Fm-3m Cu(111) on Pnma SnS(100)
functional: r²SCAN+rVV10
minimum interfacial distance: 2.55 angstrom
interfacial dipole: 0.89 eV

Y/AlGaN2(0001) contact
functional: r²SCAN
interfacial energy: -2.70 J/m^2